crystal	symmetry	functional	elastic stiffness constant C<sub>11</sub> [GPa]	elastic stiffness constant C<sub>12</sub> [GPa]	elastic stiffness constant C<sub>13</sub> [GPa]	elastic stiffness constant C<sub>33</sub> [GPa]	elastic stiffness constant C<sub>44</sub> [GPa]	elastic stiffness constant C<sub>66</sub> [GPa]
MgHg3Se4	I-42m	r2SCAN+rVV10	61.8	47.6	47.4	61.8	20.3	20.6